DFT results

## PdCrO2 (space group R-3m), temperature: 1600
PET-OMat results
difference between the highest and lowest coefficients of linear thermal expansion along the lattice axes over 300–1600 K, from molecular dynamics with a universal machine-learning interatomic potential: 7.1 ppm/K